First-principles data

CaMgO2 (#129) | r2SCAN meta-GGA | density 3.164 g/cm³ | mean distance to the nearest neighbour 2.029 Å | lattice constant a 3.737 Å | lattice constant c 7.245 Å | mean distance from the Ca site to its 14 nearest neighbours 2.928 Å
ScHf4Ti (Amm2) | r2SCAN+SOC | volume 21.6 Å³/atom
AuBaFSe (#129) | HSE06 hybrid DFT | density 8.090 g/cm³ | mean distance to the nearest neighbour 2.709 Å | lattice constant a 4.370 Å | lattice constant c 9.291 Å | mean distance from the Au site to its 4 nearest neighbours 2.762 Å
CdSnSe2 (P4/mmm) | PET-OMAD-S (machine-learned potential) | shear modulus (Hill average) 25.36 GPa | Young's modulus (Hill average) 66.85 GPa | highest zone-centre vibration of the computed cell 132.8 cm⁻¹ | energy of mixing from CdSe and SnSe in the Fm-3m structure 7.011 meV/atom | Poisson's ratio (Hill average) 0.318 | longitudinal speed of sound in a polycrystal 3.767 km/s
ordered LaCuSb0.5P0.5 (#187) | PET-OMat-S (machine-learned potential) | bulk modulus 82 GPa
LuTaS4 (P2/c) | DFT (PBEsol) (remark: doubtful) | static permittivity 24.4
As4CuTi2 (#115) | MACE-MPA-0 (machine-learned potential) | bulk modulus 103 GPa
L12 Cu3Al (Pm-3m) | PET-OMAD-S (machine-learned potential) | shear modulus (Hill average) 51.27 GPa | Young's modulus (Hill average) 136.7 GPa | energy relative to the Fm-3m structure -11.95 meV/atom | Poisson's ratio (Hill average) 0.333; vs expt.: Cu3Al (bcc, Im-3m): Young's modulus = 81.4 GPa (polycrystal, 873 K)
Mo3Pb (#223), at the lattice parameters of Mo3Sn | HSE06 hybrid DFT | calculated band gap 0.00 eV
RbScTe2 (#194) | DFT (PBEsol) (remark: without LO-TO splitting) | top optical phonon 243 cm-1
ordered TiPtGe0.5Si0.5 (#115) | DFT (PBEsol) | elastic Debye temperature 349.2 K
B4HfY (#47) | DFT (PBEsol) | energy of formation -0.84 eV/atom